DFT results

With PBEsol, we obtain for the (110) surface of CsCl-type MgRh [Pm-3m] (6.5 Å film) a calculated energy band gap of 0.00 eV.
With PBE, we obtain for a tetragonal GeSc2Te4(100) slab [I-4m2] (14.6 Å thick film) a calculated energy band gap of 0.48 eV.
With PBEsol, we obtain for a beta-Sn-type InSb(100) slab (17.4 Å thick film) a calculated energy band gap of 0.00 eV. Experimentally, bulk InSb (sphalerite, F-43m) has a band gap of 0.18 eV (at Γ).
With HSE06@PBE, we obtain for monoclinic Zr2SnPtS8 [C2/m] a calculated energy band gap of 1.52 eV.